Computed values

1. clean (0001)-oriented α-Al2O3 surface, N atom (bonded to 2 C and Si, and to Al of the surface) of intact adsorbed SiH3(NiPr2), coverage = 0.73/nm2: HSE06 ΔSCF on r2SCAN+rVV10 geometries (remark: not checked against measurements; at best metastable, as a reacted form is lower) N 1s core-electron binding energy shift (ΔCEBE) relative to N attached to 2 C and Si in an isolated SiH3(NiPr2) molecule 1.02 eV
2. the gas-phase ion-pair formation e⁻ + IrH(CO) → Ir(CO)⁺ + H⁻ + e⁻: r2SCAN-D4//ωB97X-D3(BJ) (remark: not checked against measurements; includes a large, rough spin-orbit shift) thermochemical threshold E_th(0 K) 10.85 eV
3. missing O atom with 2 F atoms added, near the boundary of amorphous Al2O3 on amorphous InGaZnO4, z = 0.2 Å into amorphous InGaZnO4, with z = 0 at interface 1: TASK (remark: one site in one model; the same calculation in HSE06 missed its lab check) (+2/0) charge transition level above the VBM of amorphous InGaZnO4 0.10 eV
4. isolated Ti⁰–Te⁰ atom pair, pair energy minus the sum of the isolated-atom energies, lowest state found: scalar-relativistic Hartree-Fock (remark: not checked against measurements) two-body interaction energy at 0.6 Å separation 1070.0 eV, two-body interaction energy at 0.7 Å separation 629.8 eV, two-body interaction energy at 0.8 Å separation 398.2 eV, two-body interaction energy at 0.9 Å separation 265.2 eV, two-body interaction energy at 1 Å separation 181.4 eV, two-body interaction energy at 1.1 Å separation 123.0 eV
5. gas-phase oxidative addition Rh(C2H4)2(acac) + NH3 → RhH(C2H4)2(acac)(NH2), acac: acetylacetonate: ωB97X-D3(BJ) partial charge on the product's rhodium atom (Hirshfeld scheme) 0.44 e
6. free-standing (01-11) film of 6 cation layers cut from hexagonal (P-3m1) La2O3, indexing cell 3.9 × 3.9 × 6.1 Å, surface cell 2×1, H2O coverage per face: 5 per 55 Å²: one-shot HSE06 on r2SCAN+rVV10 orbitals and geometries (remark: not checked against measurements; sensitive to the arrangement of H) ionisation potential shift relative to the clean slab (measured from the bulk valence band maximum, averaged over the two faces) 0.63 eV
7. polar orthorhombic (Pca21) ZrO2 with Si on 6.25% of the cation sites, with the dopants filling adjacent cation planes in turn, normal to the polar phase's b axis, stress-free, Zr30Si2O64 cell: GGA-PBEsol (remark: not checked against measurements) lattice parameter a 5.266 Å, unit-cell parameter b 5.027 Å, c lattice parameter 5.064 Å
8. monoclinic (P21/c) Hf0.5Zr0.5O2 with Al on 6.25% of the cation sites and compensating vacancies on 1.56% of the O sites, clamped to the polar phase's (001) plane at 0% biaxial strain, in its own lowest orientation, one quasi-random Hf15Zr15Al2O63 cell: r2SCAN meta-GGA (remark: not checked against measurements) shortest cell edge in the pseudocubic setting 5.030 Å, intermediate pseudo-cubic cell parameter 5.261 Å, long-axis lattice parameter of the pseudocubic cell 5.286 Å
9. one Pt atom on free-standing monolayer 1T-SnS2 with two S vacancies, one in each face and as close as they can be, where it lands: r2SCAN+rVV10 Bader charge of Pt -0.43 e, Hirshfeld-partitioned spin magnetization on Pt 0.00 Bohr magnetons, total magnetic moment 0 Bohr magnetons, shortest Pt–S interatomic distance 2.43 Å, shortest Pt–Sn interatomic distance 2.52 Å
10. CH2NH adsorbate on (021)-oriented C49 TiSi2 terminated by its Si plane (lattice constants a < c < b): detailed balance with unit sticking on r2SCAN+rVV10//rev-vdW-DF2 (remark: the same calculation in rev-vdW-DF2 missed its lab check on binding energies; the surface itself rearranges) lg(k_des/s⁻¹) at T = 200 °C -3.9, lg(k_des/s⁻¹) at T = 300 °C -0.1, lg(k_des/s⁻¹) at T = 400 °C 2.5
11. Si2N2O (No. 36), antimony atom occupying a silicon lattice site (Sb(Si)), q = 0, S = 1/2, approximately C1 symmetry: PBEsol on HSE06 geometries net spin magnetization summed over all N sites 0.37 electrons, net spin magnetization summed over all O sites 0.24 electrons, net spin magnetization summed over all Sb sites 0.35 electrons, net spin magnetization summed over all Si sites 0.04 electrons
12. bare Si(100), with buckled dimers (p(2×2)), Si atom (bonded to O and 3 C) of intact adsorbed SiMe3(OMe), coverage 0.85 per nm²: PBEsol ΔSCF on r2SCAN+rVV10 geometries (remark: its lab check passed, but had no case like this; at best metastable, as a reacted form is lower) BE(Si 2p3/2) relative to E_vac of the surface prior to adsorption (single-line experimental calibration) 106.94 eV, Si 2p3/2 core-level shift with respect to the substrate line 2.60 eV
13. the reaction NHNH* → NHN* + H* on Pt(111): optB88-vdW//rev-vdW-DF2 (remark: not checked against measurements) reaction energy with each species adsorbed separately -0.20 eV
14. zinc-blende AlAs, silicon atom occupying an aluminum lattice site (Si(Al)), charge state +1, free-carrier scattering neglected: PBEsol (partly with r2SCAN force constants) + T-matrix and Boltzmann transport (remark: the same calculation in r2SCAN missed its lab check on dopants that give free carriers; the defect's scattering is probably a little low) 300 K lattice thermal conductivity at a defect density of 1E17 cm-3 70.5 W m-1 K-1, κ_ph (T = 300 K, n_def = 1 × 10¹⁸ cm⁻³) 70.3 W m-1 K-1, lattice heat conductivity for 1 × 10¹⁹ defects per cubic centimeter at room temperature 68.6 W m-1 K-1, lattice thermal conductivity at room temperature for a defect concentration of 1 × 10²⁰ cm⁻³ 57.2 W m-1 K-1, κ_ph (T = 300 K, n_def = 1 × 10²¹ cm⁻³) 32.5 W m-1 K-1
15. reaction H2O2 + [Al(OH)3(NH2)]⁻ → NH3 + [Al(OH)3(OOH)]⁻ in aqueous solution, solutes in molecular (undissociated) form, 1 M in pure water, implicit solvation only: DLPNO-CCSD(T)/CBS//B3LYP-D4 plus ωB97M-V/SMD solvation (remark: checked against only a few measurements) reaction free energy at 25 °C -70.2 kJ/mol
16. SiCl3F(a) → SiCl3(a) + F(a) on the Si-terminated (110) face of Mo3Si: rev-vdW-DF2 (remark: this method missed its lab check; DFT didn't follow the whole path) barrier height from the adsorbed reactant to the transition state 0.43 eV, apparent activation energy relative to the gas-phase reactant 0.02 eV
17. amorphous phase of InGaZnO4 (270 K/ps quench), Ga atom (bonded to 4 O at 1.81 to 1.89 Å), quenched sample no. 3, free of defects: HSE06 on r2SCAN geometries (remark: such values missed their lab check; a learned potential made the glass) C_Q (e²qQ/h) of ⁷¹Ga 15.5 MHz
18. vapor-phase conversion of HfI4 and AlH3 into HfHI3 and AlH2I by exchange of ligands: PBE0-D3(BJ)//ωB97X-D3(BJ) (remark: not checked against measurements) enthalpy change from reactants to products at 298 K 39.7 kJ/mol
19. AlCo (No. 221), unsupported (110) film with a thickness of 3.99 nm, made, conduction along [001] at 300 K, 20 atomic planes thick: RPBE on rescaled PBEsol geometries (remark: not checked against measurements) ballistic conductance per width G/W at -0.2 eV relative to the Fermi level 24.2 G₀/nm, ballistic conductance per width G/W at -0.1 eV relative to the Fermi level 24.1 G₀/nm, ballistic conductance per width G/W at +0.1 eV relative to the Fermi level 31.3 G₀/nm, ballistic conductance per width G/W at +0.2 eV relative to the Fermi level 41.6 G₀/nm
20. amorphous Si3N4 (NH2: 4.3 nm⁻², NH: 4.3 nm⁻²), C atom (bonded to 3 H and C) of intact adsorbed butanal, coverage = 0.86/nm2: r2SCAN+rVV10 (remark: one small patch, and a learned potential made the glass; the surface is metastable, as it has a lower form; at best metastable, as a reacted form is lower) C-H bond distance 1.09 Å, bond distance R(C–C) 1.52 Å, height along the surface normal, measured from the adsorbate-free slab's topmost heavy atom 2.4 Å
21. amorphous 10:1:1 indium-gallium-zinc oxide, O atom (bonded to 3 In; 1.92 Å from the defect) at interstitial H (charge -1; as a hydroxyl; nearest metals Ga at 2.4 Å, In at 2.8 Å, In at 3.0 Å, In at 3.1 Å and In at 3.1 Å): LAK on r2SCAN geometries (remark: such values missed their lab check; a learned potential made the glass; metals trap two of the electrons, and in HSE06 such forms are almost never as stable as charge +1; includes a lasting rearrangement of the glass) ¹⁷O QCC (C_Q) 3.41 MHz
22. clean molybdenum (110) surface, MoO2Cl2 adsorbed on a full inhibitor layer of thiophene (bound by thiophene → C4H4S*; 2.6 per nm²), less one molecule per cell,, surface cell area 1.54 nm²: r2SCAN+rVV10 (remark: not checked against measurements) non-dissociative adsorption energy (negative if bound) -5.50 eV
23. monoclinic (P21/c) HfO2 with Be on 3.12% of the cation sites and compensating vacancies on 1.56% of the O sites, clamped to the polar phase's (001) plane at +2% biaxial strain, in its own lowest orientation, one quasi-random Hf31BeO63 cell: r2SCAN+rVV10 volumetric mass density 9.877 g/cc, effective polar vibrational mode frequency 346 cm^-1
24. a Si dangling bond (backed by three C) with added F near the interface of SiO2 on 4H-SiC(11-20), 0.8 Å into the 4H-SiC from interface 1: HSE06 hybrid DFT (remark: one site in one model; the site was built around H, so may be tight; a lower structure may be missing; not checked against measurements) binding energy with respect to atomic F (positive = exothermic binding), q = +1 → +1 5.17 eV, binding energy with respect to atomic F (positive = exothermic binding), q = 0 → 0 6.28 eV, binding energy with respect to free atomic fluorine (positive when bound) for E_F at the valence band edge of 4H-SiC 5.26 eV, E_bind(F) (isolated-atom reference, exothermic positive, E_F at midgap of 4H-SiC) 6.27 eV, BE w.r.t. free F atom (positive = bound, E_F at 4H-SiC CB edge) 5.96 eV